DFT results

[r²SCAN+U] FeIn2O4 (I41/amd): m_h* (ab plane) = 4.0 m_e, hole mass parallel to the c-axis = 7.2 m_e
[r²SCAN+rVV10] Al3AsTe3 (Cm): m_h* along b = 0.26 m_e, effective hole mass along a direction tilted 4° from the normal to the a–b plane = 2.6 m_e, valence-band hole effective mass at an angle of 4° to a = 6.9 m_e
[r2SCAN] AgB3O5 (Pna2_1, no. 33): m_h* along b = 2.1 m_e, hole effective mass along a = 5.1 m_e, hole mass parallel to the c-axis = 6.9 m_e
[r²SCAN+rVV10] Tl2GeBrCl3 (I4mm, no. 107): m_h* (ab plane) = 0.12 m_e, hole mass parallel to the c-axis = 3.9 m_e
[r2SCAN] Tl6UO6 (R-3): m_h* (ab plane) = 1.6 m_e, hole mass parallel to the c-axis = 4.0 m_e
[r2SCAN] Ba5(BO3)3Br (C222_1, no. 20): hole effective mass along a = 3.0 m_e, hole mass parallel to the c-axis = 5.9 m_e, m_h* along b = 6.8 m_e
[r2SCAN] NH4BePO4 (Pna21): hole effective mass along a = 2.3 m_e, m_h* along b = 3.6 m_e, hole mass parallel to the c-axis = 17 m_e
[r2SCAN] La2MnScS6 (P2_1/c, no. 14): m_h* along b = 1.1 m_e, valence-band hole effective mass at an angle of 19° to a = 1.6 m_e, effective hole mass along a direction tilted 19° from the normal to the a–b plane = 2.8 m_e